formula	theory	remark	energy difference between substitutional Al and the most stable state of Al there [eV]	energy of the Al–vacancy pair on the Ir lattice sites above the Al ground-state configuration there [eV]	excess energy of interstitial or interstitialcy Al over the most favorable Al state there [eV]
Al transport along the Σ7 symmetric tilt grain boundary of fcc Ir (boundary plane (321), tilt axis [-111])	PBEsol	the same calculation in r2SCAN missed its lab check	0.00	1.25	1.17